[HSE06 hybrid DFT] monoclinic Cu3V2O9(O2) (C2/m), (001) facet, terminated by half a layer of O, with O, 3 Cu, O, O, 2 O, V and O beneath, from the bulk band edges: electron affinity χ = 5.95 eV
[r2SCAN meta-GGA] orthorhombic MnU2N3 (Immm), (101) facet, U-terminated, with N beneath: Δz of surface U (positive away from the slab center) = -0.14 angstrom
[r2SCAN with HSE06 band edges] Sr2ZnMoO6 (I4/m), La on Sr's site (remark: further charges may be stable): emission FWHM at 300 K for hole capture in charge state 0 = 0.60 eV
[r2SCAN with HSE06 band edges] orthorhombic Zr3O3N2 (Cmcm), v_N: ZPL energy for hole capture by the +1 charge state = 2.19 eV, lattice relaxation energy for hole capture by the +1 charge state = 0.74 eV, average phonon energy for hole capture in charge state +1 = 60 meV, lower bound on the electron–phonon coupling strength (Huang–Rhys S) for hole capture at defect charge +1 = 12.3, classical hole capture barrier from the configuration coordinate diagram (initial charge +1) = 0.71 eV, PL band maximum ħω_max for radiative capture of a VBM hole in charge state +1 = 1.45 eV